First-principles data

compound	symmetry	case	method	remark	result
cubic diamond (C)	-	complex formed by substitutional O and substitutional Sn, charge -1, spin 1/2, about C1 symmetry	PBEsol on HSE06 geometries	-	combined contribution of all carbon atoms to the net spin magnetisation 0.90 electrons; combined contribution of all oxygen atoms to the net spin magnetisation 0.09 electrons; combined contribution of all tin atoms to the net spin magnetisation 0.01 electrons
4H-SiC	P63mc	Mg on Si's site next to S on C's site, 4H polytype, charge +1, spin 1/2, on the quasi-cubic site of C and the quasi-cubic site of Si, about C1 symmetry	DD-PBE0 on HSE06 geometries	-	combined contribution of all carbon atoms to the net spin magnetisation 0.91 electrons; combined contribution of all magnesium atoms to the net spin magnetisation 0.05 electrons; combined contribution of all sulfur atoms to the net spin magnetisation 0.01 electrons; combined contribution of all silicon atoms to the net spin magnetisation 0.03 electrons
monoclinic HfO2	P21/c	C on O's site next to Sn on Hf's site, charge +1, spin 1/2, on the O site with 3 Hf at a mean 2.08 Å, about C1 symmetry	DD-PBE0 on HSE06 geometries	this charge is never the stable one	combined contribution of all carbon atoms to the net spin magnetisation 0.68 electrons; combined contribution of all hafnium atoms to the net spin magnetisation 0.11 electrons; combined contribution of all oxygen atoms to the net spin magnetisation 0.22 electrons; combined contribution of all tin atoms to the net spin magnetisation -0.01 electrons
ZrHfO4	Pc	complex formed by a C dopant on an O site and an Y dopant on a Zr site, polar orthorhombic phase, Hf and Zr in alternate (001) planes, charge +2, spin 1/2, on the O site with 2 Hf and 2 Zr at a mean 2.19 Å, about C1 symmetry	DD-PBE0 on HSE06 geometries	-	combined contribution of all carbon atoms to the net spin magnetisation 0.56 electrons; combined contribution of all hafnium atoms to the net spin magnetisation 0.09 electrons; combined contribution of all oxygen atoms to the net spin magnetisation 0.27 electrons; combined contribution of all yttrium atoms to the net spin magnetisation 0.00 electrons; combined contribution of all zirconium atoms to the net spin magnetisation 0.08 electrons
monoclinic ZrO2	P21/c	complex formed by a C dopant on an O site and a C dopant on an O site, charge +1, spin 1/2, on the O site with 3 Zr at a mean 2.09 Å and the O site with 3 Zr at a mean 2.09 Å, about C1 symmetry	DD-PBE0 on HSE06 geometries	-	combined contribution of all carbon atoms to the net spin magnetisation 0.48 electrons; combined contribution of all oxygen atoms to the net spin magnetisation 0.18 electrons; combined contribution of all zirconium atoms to the net spin magnetisation 0.35 electrons